formula  symmetry  case  functional  remark  result
4H-SiC  P63mc  In on Si's site, on the 2b site with 4 C neighbours at a mean 1.89 Å, in the growth that favours it most, with chemical potentials relative to the elements of 0 eV for In and -0.59 eV for Si  r²SCAN with HSE06 band edges  a lower state may be missing; not checked against measurements  defect formation energy of the -1 charge state for EF at the valence band edge 4.71 eV; formation energy with the Fermi level at midgap 3.14 eV
MnP-type palladium monosilicide  Pnma  -  r²SCAN with spin–orbit coupling + Boltzmann transport  the same calculation in r2SCAN missed its lab check  ρph along the a axis at 295 K 12.3 μΩ cm; b-axis phonon-limited resistivity at 295 K 17.6 μΩ cm; ρc(295 K), phonon-limited 16.4 μΩ cm; phonon-limited electrical resistivity at 295 K, averaged over directions 15.1 μΩ cm
bare m-ZrO2(-111) surface  -  top Zr atom (originally bonded to 6 O) carrying 1 tfac (the surface has 1 H on its O atoms; tfac = trifluoroacetylacetonate), 1.33 nm² cell  r²SCAN+rVV10  -  net Bader charge on the Zr atom 2.73 e; Σq_Bader over the ligands -0.76 e; Δz of the Zr atom (positive outward) 0.08 Å; shortest bond length between the Zr atom and the surface 2.09 Å; no. of Zr-surface bonds left 6
MoPt2  Immm  (010) top surface, current in that plane and perpendicular to [100], single crystal with fully diffuse surfaces  PBEsol + a Boltzmann size-effect model  not checked against measurements; its bulk resistivity comes from a calculation that missed its lab check; the lattice has imaginary phonons at 295 K in one or more functionals  295 K resistivity of a square nanowire, 5 nm × 5 nm cross-section 61.1 μΩ cm; 295 K resistivity of a square nanowire, 10 nm × 10 nm cross-section 42.5 μΩ cm; 295 K resistivity of a square nanowire, 20 nm × 20 nm cross-section 33.3 μΩ cm
gas-phase dissociation Si(iPr)4 → Si(iPr)3 + iPr  -  -  B2GP-PLYP-D3(BJ)//ωB97X-D3(BJ)  not checked against measurements  bond dissociation energy at 0 K 3.42 eV
gas-phase reaction Sn(iPr)(NMe2)3 → SnH(NMe2)3 + propene  -  -  transition-state theory on PBE0-D3(BJ)  not checked against measurements  log10 of the high-pressure-limit rate constant in s⁻¹ at 200 °C -19.4; log10 of the high-pressure-limit rate constant in s⁻¹ at 300 °C -13.6; log10 of the high-pressure-limit rate constant in s⁻¹ at 400 °C -9.5
aqueous cleavage of the Si-O bond of Si(OPO(OH)2)(OSiH3)2-OSiH3 (a cluster model of SiO2) by H3PO4  -  3 further explicit waters, etchant at 1 mol/L, associative path  ωB97M-V/SMD//B3LYP-D4  this method missed its lab check  electronic energy of the silicon–oxygen bond cleavage transition state (TS3) referenced to the infinitely separated reactants -41.1 kJ/mol; ΔE_elec of the product complex vs. separated reactants -64.2 kJ/mol
interstitial hydrogen near the interface between Si2N2O and Si(001)  -  4.5 Å into the amorphous Si2N2O from interface 2, bonded to 1 N at charge +1, bonded to 2 Si at charge -1  HISS  one site in one model; shallow levels aren't counted; its depth differs with its charge  equilibrium charge state for any Fermi level position in the Si gap 1 e
SiO2 in a low-density amorphous state  -  reaction Si-O + H2O → Si-OH + H-O of one molecule with one Si-O bond, mean over 3 typical bonds  PBE0-D3(BJ) on r²SCAN+rVV10 geometries  barely checked against measurements; the glass is a bond-switching model; probably about 0.2 eV too low, to judge by coupled cluster on molecules  TS energy (relative to the isolated molecule and bare glass) 1.37 eV; Ea (from the molecule's lowest state next to the bond) 1.65 eV
amorphous multicomponent oxide with In, Ga and Zn cations in a mole ratio of 1:1:4  -  Zn atom (bonded to 4 O; 3.62 Å from the defect) at an O vacancy holding two H (charge 0; as two H on metals; the missing O was bonded to 1 Ga and 2 Zn; nearest metals Zn at 1.8 Å, Zn at 1.9 Å, Ga at 2.4 Å, Zn at 3.3 Å and Ga at 3.3 Å)  LAK on r²SCAN geometries  such values missed their lab check; a learned potential made the glass; the sign means little, as η is near 1  ⁶⁷Zn NMR quadrupolar coupling parameter C_Q 13.8 MHz
transition state of the gas-phase reaction MoOF4 + B(OH)(OSiH3)2 → Mo(OB(OSiH3)2)(OH)F4  -  singlet path; second reactant: a molecular model of boron's hydroxyl; surface modeled: silica  ωB97X-V  -  length of the breaking H–O bond 1.33 Å; H–O Mayer BO (bond being broken) 0.29; forming Mo–O bond length 2.05 Å; MBO(Mo···O) for the bond being formed 0.63; forming H–O bond length 1.13 Å; MBO(H···O) for the bond being formed 0.59
P21/c-phase ZrO2 with 6.25% of cation sites Y, 3.12% of cation sites Si and 1.56% of O sites vacant to compensate charge  -  stress-free, one quasi-random Zr29Y2SiO63 cell  hybrid DFT (HSE06)  not checked against measurements  shortest pseudocubic lattice parameter 5.172 Å; intermediate pseudo-cubic cell parameter 5.188 Å; largest pseudocubic lattice parameter 5.356 Å